compound & case & theory & remark & result \\
\hline
the aqueous equilibrium C2HF3O2 ⇌ C2F3O2⁻ + H⁺ & ligand, in any protonation state: trifluoroacetate & r2SCAN-D4/SMD//B3LYP-D4 with no outer waters and a literature proton hydration energy & the same calculation in ωB97M-V/SMD missed its lab check; the method's mean absolute error on like measurements is 3.4 log units & negative base-10 logarithm of the acid dissociation constant at 25 °C -1.5 \\
solution-phase equilibrium [Hg(NH$_3$)(H$_2$O)$_5$]²⁺ ⇌ [Hg(NH$_3$)(OH)(H$_2$O)$_2$]⁺ + H⁺ + 2 H$_2$O (solvent: water) & - & DLPNO-CCSD(T)/CBS//B3LYP-D4 plus ωB97M-V/SMD solvation with no outer waters and a literature proton hydration energy & the same calculation in ωB97M-V/SMD missed its lab check; the method's mean absolute error on like measurements is 4.4 log units & negative base-10 logarithm of the acid dissociation constant at 25 °C -7.0 \\
the aqueous equilibrium [MoO3(OH)]⁻ ⇌ [MoO4]²⁻ + H⁺ & - & ωB97M-V/SMD//B3LYP-D4 with 12 explicit outer waters plus a DLPNO-CCSD(T) correction found without them & the same calculation in ωB97M-V/SMD missed its lab check; the method's mean absolute error on like measurements is 1.9 log units & negative base-10 logarithm of the acid dissociation constant at 25 °C 6.5 \\
ionization equilibrium [Cu(NO$_3$)(H$_2$O)$_5$]⁺ ⇌ H⁺ + [Cu(NO$_3$)(OH)(H$_2$O)$_3$] + H$_2$O in aqueous media & ligand, in any protonation state: nitrate & ωB97M-V/SMD//B3LYP-D4 with no outer waters and a literature proton hydration energy & this method missed its lab check; the method's mean absolute error on like measurements is 4.1 log units & negative base-10 logarithm of the acid dissociation constant at 25 °C 3.6; standard molar Gibbs energy of reaction at 25 °C 20.4 kJ/mol \\
aqueous-phase conversion of [Al(SO$_4$)(H$_2$O)$_5$]⁺ to [Al(SO$_4$)(OH)(H$_2$O)$_4$] with release of H⁺ & ligand, in any protonation state: sulfate & ωB97M-V/C-PCM//B3LYP-D4 with no outer waters and a literature proton hydration energy & the same calculation in ωB97M-V/SMD missed its lab check & negative base-10 logarithm of the acid dissociation constant at 25 °C -4.1 \\
aqueous-phase conversion of [Mo(OH)$_2$(H$_2$O)$_4$]⁺ to [Mo(OH)$_3$(H$_2$O)$_3$] with release of H⁺ & - & PBE0-D3(BJ)/SMD//B3LYP-D4 with no outer waters and a literature proton hydration energy & the same calculation in ωB97M-V/SMD missed its lab check; the method's mean absolute error on like measurements is 4.1 log units & negative base-10 logarithm of the acid dissociation constant at 25 °C 10.0 \\
aqueous equilibrium [In(C10H12N2O8)(H2O)2]⁻ ⇌ [In(C10H12N2O8)(OH)]²⁻ + H2O + H⁺ & ligand, in any protonation state: ethylenediaminetetraacetate & ωB97M-V/SMD//B3LYP-D4 with 12 explicit outer waters & this method missed its lab check; the method's mean absolute error on like measurements is 1.6 log units & negative base-10 logarithm of the acid dissociation constant at 25 °C 7.0; standard molar Gibbs energy of reaction at 25 °C 39.9 kJ/mol \\
aqueous-phase conversion of [Ni(H$_3$SiO$_4$)(H$_2$O)$_5$]⁺ to [Ni(H$_3$SiO$_4$)(OH)(H$_2$O)$_4$] with release of H⁺ & ligand, in any protonation state: silicate & PBE0-D3(BJ)/SMD//B3LYP-D4 with 12 explicit outer waters & the same calculation in ωB97M-V/SMD missed its lab check; the method's mean absolute error on like measurements is 2.2 log units & negative base-10 logarithm of the acid dissociation constant at 25 °C 7.3 \\
[Ge(C$_2$H$_4$NO$_2$)(OH)$_3$(H$_2$O)] = [Ge(C$_2$H$_4$NO$_2$)(OH)$_4$]⁻ + H⁺ in aqueous solution & ligand, in any protonation state: glycinate & ωB97M-V/SMD//B3LYP-D4 with 12 explicit outer waters & this method missed its lab check; the method's mean absolute error on like measurements is 1.6 log units & negative base-10 logarithm of the acid dissociation constant at 25 °C 4.0; standard molar Gibbs energy of reaction at 25 °C 22.7 kJ/mol \\
aqueous-phase conversion of [Fe(C$_6$H$_4$O$_2$)(H$_2$O)$_4$]⁺ to [Fe(C$_6$H$_4$O$_2$)(OH)(H$_2$O)$_3$] with release of H⁺ & ligand, in any protonation state: catecholate & ωB97M-V/C-PCM//B3LYP-D4 with no outer waters and a literature proton hydration energy & the same calculation in ωB97M-V/SMD missed its lab check; a ligand is largely a radical, so the oxidation state is only formal & negative base-10 logarithm of the acid dissociation constant at 25 °C 8.5 \\
aqueous-phase conversion of [Zn(H$_2$PO$_4$)(H$_2$O)$_5$]⁺ to [Zn(HPO$_4$)(H$_2$O)$_5$] with release of H⁺ & ligand, in any protonation state: phosphate & r2SCAN-D4/SMD//B3LYP-D4 with 12 explicit outer waters & the same calculation in ωB97M-V/SMD missed its lab check; the method's mean absolute error on like measurements is 2.6 log units & negative base-10 logarithm of the acid dissociation constant at 25 °C 0.0 \\
solution-phase equilibrium [Zn(C$_2$H$_7$NO)(H$_2$O)$_4$]²⁺ ⇌ [Zn(C$_2$H$_7$NO)(OH)(H$_2$O)]⁺ + H⁺ + 2 H$_2$O (solvent: water) & ligand, in any protonation state: ethanolamine & LC-ωPBE-D3(BJ)/SMD//B3LYP-D4 with no outer waters and a literature proton hydration energy & the same calculation in ωB97M-V/SMD missed its lab check; the method's mean absolute error on like measurements is 4.1 log units & negative base-10 logarithm of the acid dissociation constant at 25 °C 8.1 \\
the aqueous equilibrium [CoCl2(H2O)4]⁺ ⇌ [CoCl2(OH)(H2O)3] + H⁺ & - & LC-ωPBE-D3(BJ)/SMD//B3LYP-D4 with no outer waters and a literature proton hydration energy & the same calculation in ωB97M-V/SMD missed its lab check; the method's mean absolute error on like measurements is 4.1 log units; a closed shell was kept, though an open one is lower & negative base-10 logarithm of the acid dissociation constant at 25 °C 2.1 \\
the aqueous equilibrium [Mn(OH)(H2O)5]⁺ ⇌ [Mn(OH)2(H2O)3] + H2O + H⁺ & - & r2SCAN-D4/SMD//B3LYP-D4 with no outer waters and a literature proton hydration energy & the same calculation in ωB97M-V/SMD missed its lab check; the method's mean absolute error on like measurements is 4.0 log units & negative base-10 logarithm of the acid dissociation constant at 25 °C 11.7 \\
solution-phase equilibrium [Zn(NH$_3$)$_3$(H$_2$O)$_3$]²⁺ ⇌ [Zn(NH$_3$)$_3$(OH)]⁺ + H⁺ + 2 H$_2$O (solvent: water) & - & ωB97M-V/SMD//B3LYP-D4 with 12 explicit outer waters & this method missed its lab check; the method's mean absolute error on like measurements is 1.6 log units & negative base-10 logarithm of the acid dissociation constant at 25 °C 8.1; standard molar Gibbs energy of reaction at 25 °C 46.2 kJ/mol \\
the aqueous equilibrium [VO(C6H5O2)(OH)(H2O)2]⁺ ⇌ [VO(C6H5O2)(OH)2] + H2O + H⁺ & ligand, in any protonation state: catecholate & PBE0-D3(BJ)/SMD//B3LYP-D4 with 12 explicit outer waters & the same calculation in ωB97M-V/SMD missed its lab check; the method's mean absolute error on like measurements is 2.2 log units & negative base-10 logarithm of the acid dissociation constant at 25 °C -0.5 \\
the aqueous equilibrium [Ru(C6H5O2)(H2O)4]²⁺ ⇌ [Ru(C6H4O2)(H2O)4]⁺ + H⁺ & ligand, in any protonation state: catecholate & r2SCAN-D4/SMD//B3LYP-D4 with no outer waters and a literature proton hydration energy & the same calculation in ωB97M-V/SMD missed its lab check; the method's mean absolute error on like measurements is 4.0 log units & negative base-10 logarithm of the acid dissociation constant at 25 °C -5.2 \\
reaction [Ru(NH$_3$)$_2$(H$_2$O)$_4$]³⁺ ⇌ [Ru(NH$_3$)$_2$(OH)(H$_2$O)$_3$]²⁺ + H⁺ in aqueous solution & - & ωB97M-V/C-PCM//B3LYP-D4 with no outer waters and a literature proton hydration energy & the same calculation in ωB97M-V/SMD missed its lab check & negative base-10 logarithm of the acid dissociation constant at 25 °C -11.4 \\
[Te(OH)$_6$] = [TeO(OH)$_5$]⁻ + H⁺ in aqueous solution & - & ωB97M-V/SMD//B3LYP-D4 with no outer waters and a literature proton hydration energy & this method missed its lab check; the method's mean absolute error on like measurements is 4.1 log units & negative base-10 logarithm of the acid dissociation constant at 25 °C 7.5; standard molar Gibbs energy of reaction at 25 °C 42.7 kJ/mol \\
reaction of [GeCl$_3$(OH)] with H$_2$O in water to give [GeCl$_3$(OH)$_2$]⁻ and H⁺ & - & ωB97M-V/SMD//B3LYP-D4 with no outer waters and a literature proton hydration energy & this method missed its lab check; the method's mean absolute error on like measurements is 4.1 log units & negative base-10 logarithm of the acid dissociation constant at 25 °C -1.8; standard molar Gibbs energy of reaction at 25 °C -10.5 kJ/mol \\
acid dissociation [Fe(NH$_3$)$_3$(H$_2$O)$_3$]²⁺ ⇌ [Fe(NH$_3$)$_3$(OH)(H$_2$O)]⁺ + H$_2$O + H⁺ in water & - & ωB97M-V/C-PCM//B3LYP-D4 with no outer waters and a literature proton hydration energy & the same calculation in ωB97M-V/SMD missed its lab check & negative base-10 logarithm of the acid dissociation constant at 25 °C 8.2 \\
Co(C$_6$H$_4$O$_2$)(H$_2$O)$_4$(aq) = Co(C$_6$H$_4$O$_2$)(OH)(H$_2$O)⁻ + 2 H$_2$O + H⁺ & ligand, in any protonation state: catecholate & PBE0-D3(BJ)/SMD//B3LYP-D4 with 12 explicit outer waters & the same calculation in ωB97M-V/SMD missed its lab check; the method's mean absolute error on like measurements is 2.2 log units & negative base-10 logarithm of the acid dissociation constant at 25 °C 10.7 \\
the aqueous equilibrium [Fe(OH)3(H2O)3] ⇌ [Fe(OH)4]⁻ + 2 H2O + H⁺ & - & ωB97M-V/C-PCM//B3LYP-D4 with no outer waters and a literature proton hydration energy & the same calculation in ωB97M-V/SMD missed its lab check & negative base-10 logarithm of the acid dissociation constant at 25 °C 0.1 \\
[Hf(C$_6$H$_4$O$_2$)(OH)$_2$(H$_2$O)$_2$] = [Hf(C$_6$H$_4$O$_2$)(OH)$_3$(H$_2$O)]⁻ + H⁺ in aqueous solution & ligand, in any protonation state: catecholate & PBE0-D3(BJ)/SMD//B3LYP-D4 with no outer waters and a literature proton hydration energy & the same calculation in ωB97M-V/SMD missed its lab check; the method's mean absolute error on like measurements is 4.1 log units & negative base-10 logarithm of the acid dissociation constant at 25 °C 6.4 \\